DFT results

Q: What does HSE06 give for anti-CdI2-type Ta₂C (-0.8% (112̄0) biaxial strain)?
A: The lowest zone-center optical phonon frequency (negative if imaginary) is 132.5 cm-1.

Task: estimate the PET-MAD-S 1.6 (machine-learned potential) result for tetragonal MgIn₂Se₄ (I4̄2m).
Answer: lowest zone-center optical phonon frequency (negative if imaginary) 66.42 cm-1

Q: What does HSE06 give for hexagonal Gd₂Cu₂GeSn (P6̄m2)?
A: The lowest zone-center optical phonon frequency (negative if imaginary) is -59.28 cm-1.

Task: estimate the BEEF-vdW result for hexagonal ZnNb₂B₆ (P6/mmm).
Answer: lowest zone-center optical phonon frequency (negative if imaginary) 128.7 cm-1

Q: What does rVV10 give for rhombohedral ZrTeH₂ (R3̄m)?
A: The lowest zone-center optical phonon frequency (negative if imaginary) is 43.24 cm-1.

Q: What does PET-OMat-S (machine-learned potential) give for tetragonal SrMgZnGa₂ (I4̄m2) (P = 4 GPa)?
A: The lowest zone-center optical phonon frequency (negative if imaginary) is 92.89 cm-1.

Task: estimate the PBEsol result for β-TeO₃ (-3% (0001) biaxial strain).
Answer: lowest zone-center optical phonon frequency (negative if imaginary) 193.7 cm-1

Q: What does HSE06 give for BaAuIn5 (P4/mmm)?
A: The lowest zone-center optical phonon frequency (negative if imaginary) is 35.96 cm-1.

Task: estimate the PBEsol result for tetragonal V₂Ru (P4/mmm).
Answer: lowest zone-center optical phonon frequency (negative if imaginary) 100.4 cm-1

Task: estimate the PBEsol result for orthorhombic Ge₂Sn₅Si (Cmm2) (+3% (001) biaxial strain).
Answer: lowest zone-center optical phonon frequency (negative if imaginary) 41.75 cm-1

Task: estimate the r2SCAN+D3(BJ) result for monoclinic Ge₂SSe₃ (Pm) (at the lattice parameters of Hf₂SSe₃).
Answer: lowest zone-center optical phonon frequency (negative if imaginary) 67.89 cm-1

Q: What does PBEsol give for ZrAgGa2 (P4/mmm) (at 4.5 GPa)?
A: The lowest zone-center optical phonon frequency (negative if imaginary) is 102.8 cm-1.

Q: What does PBEsol give for tetragonal Fe₂CuAl₃ (P4/mmm) (+1.5% strain applied along the [110] axis)?
A: The lowest zone-center optical phonon frequency (negative if imaginary) is 145.7 cm-1.

Task: estimate the r2SCAN result for orthorhombic TaNbP₂ (Pmm2).
Answer: lowest zone-center optical phonon frequency (negative if imaginary) 83.09 cm-1

Q: What does MACE-MPA-0 (machine-learned potential) give for Co3AgC (Pm-3m)?
A: The lowest zone-center optical phonon frequency (negative if imaginary) is 102.3 cm-1.

Q: What does LDA give for cubic TiNi₂In (Fm3̄m)?
A: The lowest zone-center optical phonon frequency (negative if imaginary) is 126.2 cm-1.

Q: What does HSE06 give for monoclinic Ca₂SbN₃ (C2/c)?
A: The lowest zone-center optical phonon frequency (negative if imaginary) is 123.1 cm-1.

Task: estimate the PBEsol result for tetragonal Pd₅Au (P4/mmm).
Answer: lowest zone-center optical phonon frequency (negative if imaginary) 63.82 cm-1

Task: estimate the r2SCAN result for Ba2FeAuN (P4/mmm).
Answer: lowest zone-center optical phonon frequency (negative if imaginary) 42.20 cm-1

Task: estimate the PBEsol result for tetragonal BaTiO3 (P4mm) (-1.6% biaxial strain in the (110) plane).
Answer: lowest zone-center optical phonon frequency (negative if imaginary) -110.7 cm-1, ε∞ (isotropic average) 6.408 and directionally averaged long-wavelength refractive index 2.531
In the lab, unstrained BaTiO3 (P4mm) shows an electronic permittivity of 5.8 (from n squared) and a refractive index of 2.4 (average).

Q: What does PBEsol give for orthorhombic EuMnSbF (Pmmn) (P = 3 GPa)?
A: The lowest zone-center optical phonon frequency (negative if imaginary) is 59.63 cm-1.

Q: What does HSE06 give for tetragonal MgGa₂GeN₄ (I4̄2m) (-1.5% strain applied along the [001] axis)?
A: The lowest zone-center optical phonon frequency (negative if imaginary) is 211.6 cm-1.

Task: estimate the r2SCAN result for orthorhombic PbSi₄C (Imm2) (-1.2% strain applied along the [010] axis).
Answer: lowest zone-center optical phonon frequency (negative if imaginary) 74.57 cm-1

Q: What does r2SCAN give for rhombohedral Sr₂SSe (R3m)?
A: The lowest zone-center optical phonon frequency (negative if imaginary) is 93.54 cm-1, the lattice thermal conductivity (κxx + κyy + κzz)/3 at room temperature is 4.731 W/m-K, the κL (⊥ c, 300 K) is 5.020 W/m-K, the lattice thermal conductivity κL along c at room temperature is 4.155 W/m-K and the κl,avg (300 K, no isotope scattering) is 4.814 W/m-K.